Calculated properties

| formula | space group | method | remark | result |
|---|---|---|---|---|
| Sn2Te2SeS | Pm | PBEsol | - | density of states within about 0.2 eV of the Fermi level 0.369 states/eV per atom; shear modulus (Hill average) 9.65 GPa; Young's modulus (Hill average) 24.89 GPa; resistivity times mean free path, ρλ (mean over directions) 31.41 10⁻¹⁶ Ω m²; Poisson's ratio (Hill average) 0.290; longitudinal speed of sound in a polycrystal 2.316 km/s |
| TaPtRhZn | I-4m2 | PBEsol | doubtful | Drude plasma energy (mean over directions) 2.935 eV; Drude plasma energy (in the basal plane) 2.325 eV; resistivity times mean free path, ρλ (mean over directions) 26.74 10⁻¹⁶ Ω m²; resistivity times mean free path, ρλ (in the basal plane) 38.82 10⁻¹⁶ Ω m² |